According to r²SCAN+rVV10, a (110) superlattice composed of the perovskites SrTiO₃ and CaTiO₃ (alternating layers 2 and 2 cation planes thick, mechanically free) (remark: not checked against measurements) has a total energy relative to the perovskite end members (0.5 SrTiO₃ + 0.5 CaTiO₃) of 64.0 meV per formula unit.